Calculated properties

We ran WC on tin incorporated on the hafnium sublattice (Sn_Hf) in HfZr2N3 (space group P-3m1) (sublattice concentration 1/4) and found that its mean density of states in a window of roughly ±0.4 eV centred on E_F is 0.320 states/eV per atom.

We ran vdW-DF on Ta2WMo (space group C2/m) and found that its mean density of states in a window of roughly ±0.4 eV centred on E_F is 0.687 states/eV per atom.